Simulation summary

| Formula | Symmetry | System | Theory | Remark | Result |
|---|---|---|---|---|---|
| Ag7Cu | I4/mmm | - | EAM (force field) | - | elastic stiffness coefficient c44 50.92 GPa; VRH Poisson's ratio 0.362; speed of sound (longitudinal, polycrystalline) 3.907 km s⁻¹; transverse acoustic velocity v_T in polycrystalline form 1.816 km s⁻¹; Debye temperature from elastic constants 238.9 K |
| B2S3 | P3121 | - | MACE-MPA-0+D3(BJ) (machine-learned potential) | - | elastic stiffness coefficient c44 25.95 GPa; VRH Poisson's ratio 0.231; speed of sound (longitudinal, polycrystalline) 5.033 km s⁻¹; transverse acoustic velocity v_T in polycrystalline form 2.976 km s⁻¹; Debye temperature from elastic constants 375.7 K |
| trigonal Sc2CI2 | P-3m1, no. 164 | - | rev-vdW-DF2 | - | elastic stiffness coefficient c44 11.33 GPa; VRH Poisson's ratio 0.247 |
| Zr2InC MAX phase | - | - | MACE-MPA-0 (machine-learned potential) | - | elastic stiffness coefficient c44 70.53 GPa; VRH Poisson's ratio 0.261; speed of sound (longitudinal, polycrystalline) 5.630 km s⁻¹; transverse acoustic velocity v_T in polycrystalline form 3.203 km s⁻¹; Debye temperature from elastic constants 401.8 K |
| trigonal GeBi2Sb2Se7 | P-3m1, no. 164 | - | LDA | - | elastic stiffness coefficient c44 38.40 GPa; VRH Poisson's ratio 0.233 |
| tetragonal CaAgPb2 | P4/nmm, no. 129 | - | GGA-PBEsol | - | elastic stiffness coefficient c44 11.43 GPa; VRH Poisson's ratio 0.353; speed of sound (longitudinal, polycrystalline) 2.736 km s⁻¹; transverse acoustic velocity v_T in polycrystalline form 1.304 km s⁻¹; Debye temperature from elastic constants 148.0 K |
| cubic RbKZnTe | F-43m, no. 216 | - | HSE06 | - | elastic stiffness coefficient c44 10.41 GPa; VRH Poisson's ratio 0.249; speed of sound (longitudinal, polycrystalline) 2.690 km s⁻¹; transverse acoustic velocity v_T in polycrystalline form 1.556 km s⁻¹; Debye temperature from elastic constants 152.6 K |
| trigonal ZnAl2GeO6 | P-3m1, no. 164 | cell parameters taken from ZnGa2GeO6 | SevenNet-l3i5+D3(BJ) (machine-learned potential) | - | elastic stiffness coefficient c44 26.30 GPa; VRH Poisson's ratio 0.229; speed of sound (longitudinal, polycrystalline) 5.438 km s⁻¹; transverse acoustic velocity v_T in polycrystalline form 3.225 km s⁻¹; Debye temperature from elastic constants 472.8 K |
| Zr2ZnAl | P4/mmm | - | SevenNet-l3i5 (machine-learned potential) | doubtful: it relaxed to a cell whose proportions differ from the given one's by over 8% | elastic stiffness coefficient c44 55.37 GPa; VRH Poisson's ratio 0.365; speed of sound (longitudinal, polycrystalline) 4.855 km s⁻¹; transverse acoustic velocity v_T in polycrystalline form 2.237 km s⁻¹; Debye temperature from elastic constants 281.7 K |
| tetragonal Co5Cu4 | I4/mmm, no. 139 | - | PET-OMat-S (machine-learned potential) | - | elastic stiffness coefficient c44 100.7 GPa; VRH Poisson's ratio 0.321; speed of sound (longitudinal, polycrystalline) 5.476 km s⁻¹; transverse acoustic velocity v_T in polycrystalline form 2.812 km s⁻¹; Debye temperature from elastic constants 417.8 K |
| rhombohedral Co2Sb3 | R-3c, no. 167 | - | PET-OMat-S (machine-learned potential) | - | elastic stiffness coefficient c44 61.58 GPa; VRH Poisson's ratio 0.307; speed of sound (longitudinal, polycrystalline) 4.320 km s⁻¹; transverse acoustic velocity v_T in polycrystalline form 2.281 km s⁻¹; Debye temperature from elastic constants 282.1 K |
| trigonal Sn2As2Se5 | P-3m1, no. 164 | - | rev-vdW-DF2 | - | elastic stiffness coefficient c44 38.03 GPa; VRH Poisson's ratio 0.242 |
| tetragonal VPd5Si | P4/mmm, no. 123 | - | PET-OMat-S (machine-learned potential) | - | elastic stiffness coefficient c44 80.82 GPa; VRH Poisson's ratio 0.324; speed of sound (longitudinal, polycrystalline) 5.232 km s⁻¹; transverse acoustic velocity v_T in polycrystalline form 2.671 km s⁻¹; Debye temperature from elastic constants 360.4 K |
| hexagonal U2Ni3Al | P6_3/mmc, no. 194 | - | r²SCAN | doubtful | elastic stiffness coefficient c44 56.65 GPa; VRH Poisson's ratio 0.309; speed of sound (longitudinal, polycrystalline) 4.256 km s⁻¹; transverse acoustic velocity v_T in polycrystalline form 2.237 km s⁻¹; Debye temperature from elastic constants 301.1 K |
| Sr8TiRuO12 | R-3 | - | MACE-MPA-0 (machine-learned potential) | - | elastic stiffness coefficient c44 44.90 GPa; VRH Poisson's ratio 0.282; speed of sound (longitudinal, polycrystalline) 5.518 km s⁻¹; transverse acoustic velocity v_T in polycrystalline form 3.038 km s⁻¹; Debye temperature from elastic constants 406.6 K |
| cubic Mg2NiAg | Fm-3m, no. 225 | - | HSE06 | - | elastic stiffness coefficient c44 51.94 GPa; VRH Poisson's ratio 0.328; speed of sound (longitudinal, polycrystalline) 4.586 km s⁻¹; transverse acoustic velocity v_T in polycrystalline form 2.320 km s⁻¹; Debye temperature from elastic constants 306.6 K |